With DD-PBE0 on HSE06 geometries, we obtain for Mg on Hf's site next to Nb on Hf's site in monoclinic HfO2 (P21/c) (charge -2, spin 1/2, about C1 symmetry, nucleus: O with 1 Nb at 2.04 Å and 2 Hf at 2.04 to 2.14 Å, 2.04 Å from the atom with the most spin) an isotropic hyperfine interaction with the oxygen-17 nucleus of 2.53 MHz, an anisotropic part b of the ¹⁷O hyperfine interaction (A∥ = a$_{iso}$ + 2b) of -3.57 MHz, a ¹⁷O quadrupolar coupling constant C$_{Q}$ of -1.46 MHz and a net unpaired spin inside the atomic Voronoi polyhedron of 0.030 electrons.
Calculations on a Fe$_{\mathrm{Ga}}$-Zn$_{\mathrm{Ga}}$ pair in beta-gallium oxide (C2/m) (charge +2, spin 3, on the Ga site with 4 O at a mean 1.84 Å and the Ga site with 6 O at a mean 2.00 Å, about C1 symmetry, nucleus: O with 2 Ga at 1.91 to 2.05 Å and 1 Zn at 2.00 Å, 4.7 Å from the atom with the most spin) with PBEsol on HSE06 geometries (remark: the ground state is unsure; not a gapped ground state in this method) yield an isotropic hyperfine interaction with the oxygen-17 nucleus of -6.03 MHz, an anisotropic part b of the ¹⁷O hyperfine interaction (A∥ = a$_{iso}$ + 2b) of -13.5 MHz, a ¹⁷O quadrupolar coupling constant C$_{Q}$ of -4.91 MHz and a net unpaired spin inside the atomic Voronoi polyhedron of 0.531 electrons.
Calculations on a Mg$_{\mathrm{Hf}}$-Ta$_{\mathrm{Hf}}$ pair in HZO (HfZrO$_{4}$) (Pc) (polar orthorhombic phase, Hf and Zr in alternate (001) planes, charge -2, spin 1/2, about C1 symmetry, nucleus: O with 1 Ta at 2.12 Å, 2 Zr at 2.15 to 2.23 Å and 1 Hf at 2.25 Å, 2.12 Å from the atom with the most spin) with PBEsol on HSE06 geometries yield an isotropic hyperfine interaction with the oxygen-17 nucleus of 1.46 MHz, an anisotropic part b of the ¹⁷O hyperfine interaction (A∥ = a$_{iso}$ + 2b) of -3.08 MHz, a ¹⁷O quadrupolar coupling constant C$_{Q}$ of 0.91 MHz and a net unpaired spin inside the atomic Voronoi polyhedron of 0.038 electrons.
With DD-PBE0 on HSE06 geometries, we obtain for a F$_{\mathrm{O}}$-Ga$_{\mathrm{Al}}$ pair in theta-alumina (charge 0, spin 1/2, on the Al site with 4 O at a mean 1.77 Å and the O site with 3 Al at a mean 1.83 Å, about Cs symmetry, nucleus: O with 2 Al at 1.74 to 1.82 Å and 1 Ga at 1.87 Å, 1.87 Å from the atom with the most spin, mean of 2 alike) (remark: this charge is never the stable one) an isotropic hyperfine interaction with the oxygen-17 nucleus of -106 MHz, an anisotropic part b of the ¹⁷O hyperfine interaction (A∥ = a$_{iso}$ + 2b) of -11.4 MHz, a ¹⁷O quadrupolar coupling constant C$_{Q}$ of 4.45 MHz and a net unpaired spin inside the atomic Voronoi polyhedron of 0.073 electrons.
With PBEsol on HSE06 geometries, we obtain for a Hf$_{\mathrm{Zr}}$-Y$_{\mathrm{Zr}}$ pair in monoclinic zirconia (charge +1, spin 1, about C1 symmetry, nucleus: O with 2 Zr at 2.12 to 2.14 Å, 1 O at 2.26 Å and 1 Y at 2.26 Å, 2.65 Å from the atom with the most spin) an isotropic hyperfine interaction with the oxygen-17 nucleus of -21.3 MHz, an anisotropic part b of the ¹⁷O hyperfine interaction (A∥ = a$_{iso}$ + 2b) of -31.9 MHz, a ¹⁷O quadrupolar coupling constant C$_{Q}$ of -7.35 MHz and a net unpaired spin inside the atomic Voronoi polyhedron of 0.423 electrons.
Calculations on Ga on Si's site next to interstitial Cu in α-quartz SiO2 (P3221) (charge -1, spin 1/2, about C1 symmetry, nucleus: O with 2 Si at 1.62 Å, 3.0 Å from the atom with the most spin) with HSE06 (remark: this charge is never the stable one) yield an isotropic hyperfine interaction with the oxygen-17 nucleus of -17.9 MHz, an anisotropic part b of the ¹⁷O hyperfine interaction (A∥ = a$_{iso}$ + 2b) of -1.85 MHz, a ¹⁷O quadrupolar coupling constant C$_{Q}$ of -5.62 MHz, an electric field gradient asymmetry parameter of 0.11, a net unpaired spin inside the atomic Voronoi polyhedron of 0.022 electrons and an atomic s spin population ρ$_{s}$ (PAW sphere) of 0.002 electrons.
Calculations on a N$_{\mathrm{O}}$-Na$_{\mathrm{Mg}}$ pair in magnesium oxide (MgO) (Fm-3m) (charge -1, spin 1/2, about C4v symmetry, nucleus: O with 6 Mg at 2.09 to 2.14 Å, 2.94 Å from the atom with the most spin, mean of 4 alike) with r2SCAN on HSE06 geometries (remark: in a test radical the isotropic part was over 25% off the all-electron value) yield an isotropic hyperfine interaction with the oxygen-17 nucleus of -5.51 MHz and an anisotropic part b of the ¹⁷O hyperfine interaction (A∥ = a$_{iso}$ + 2b) of -3.48 MHz.
With PBEsol on HSE06 geometries, we obtain for a B$_{\mathrm{Si}}$-V$_{\mathrm{O}}$ pair in zircon-type hafnium silicate (charge 0, spin 1/2, about Cs symmetry, nucleus: O with 1 Si at 1.63 Å and 2 Hf at 2.10 to 2.26 Å, 2.1 Å from the atom with the most spin) an isotropic hyperfine interaction with the oxygen-17 nucleus of -27.6 MHz, an anisotropic part b of the ¹⁷O hyperfine interaction (A∥ = a$_{iso}$ + 2b) of -1.35 MHz, a ¹⁷O quadrupolar coupling constant C$_{Q}$ of -2.72 MHz and a net unpaired spin inside the atomic Voronoi polyhedron of 0.013 electrons.
With HSE06, we obtain for a Cu$_{\mathrm{Zn}}$-Mg$_{\mathrm{Zn}}$ pair in wurtzite zinc oxide (charge 0, spin 1/2, about C1 symmetry, nucleus: O with 3 Zn at 1.96 Å and 1 Cu at 2.04 Å, 2.04 Å from the atom with the most spin) an isotropic hyperfine interaction with the oxygen-17 nucleus of -1.12 MHz, an anisotropic part b of the ¹⁷O hyperfine interaction (A∥ = a$_{iso}$ + 2b) of -2.75 MHz, a ¹⁷O quadrupolar coupling constant C$_{Q}$ of 0.81 MHz, an electric field gradient asymmetry parameter of 0.53, a net unpaired spin inside the atomic Voronoi polyhedron of 0.012 electrons and a site-projected net spin of p character (PAW sphere) of 0.011 electrons.
With PBEsol on HSE06 geometries, we obtain for Zn on Ge's site in rutile GeO2 (P42/mnm) (charge +1, spin 3/2, about C2h symmetry, nucleus: O with 2 Ge at 1.84 to 1.89 Å and 1 Zn at 1.95 Å, 2.53 Å from the atom with the most spin, mean of 2 alike) (remark: another electronic state than HSE06's; not a gapped ground state in this method) an isotropic hyperfine interaction with the oxygen-17 nucleus of -6.97 MHz, an anisotropic part b of the ¹⁷O hyperfine interaction (A∥ = a$_{iso}$ + 2b) of -6.33 MHz, a ¹⁷O quadrupolar coupling constant C$_{Q}$ of 7.62 MHz and a net unpaired spin inside the atomic Voronoi polyhedron of 0.171 electrons.
Calculations on a Si$_{\mathrm{La}}$-Sr$_{\mathrm{La}}$ pair in hexagonal lanthanum oxide (charge +1, spin 1/2, about C1 symmetry, nucleus: O with 1 Si at 1.65 Å and 2 La at 2.62 to 2.73 Å, 2.8 Å from the atom with the most spin) with DD-PBE0 on HSE06 geometries (remark: a lower, rearranged state exists) yield an isotropic hyperfine interaction with the oxygen-17 nucleus of -11.2 MHz, an anisotropic part b of the ¹⁷O hyperfine interaction (A∥ = a$_{iso}$ + 2b) of -10.2 MHz, a ¹⁷O quadrupolar coupling constant C$_{Q}$ of -2.87 MHz and a net unpaired spin inside the atomic Voronoi polyhedron of 0.057 electrons.